Simulation summary

| compound | space group | system | functional | remark | complex binding energy (Sn<sub>Hf</sub><sup>2-</sup> + Cu<sub>i</sub><sup>-</sup> → (Sn<sub>Hf</sub>–Cu<sub>i</sub>)<sup>3-</sup>, energy released on pairing) [eV] |
|---|---|---|---|---|---|
| monoclinic HfO2 | P21/c | Sn on Hf's site next to interstitial Cu | r2SCAN meta-GGA | some electrons of Sn_Hf–Cu_i(-3) may be the host's own; the host may rearrange around Sn_Hf–Cu_i(-3) | 0.17 |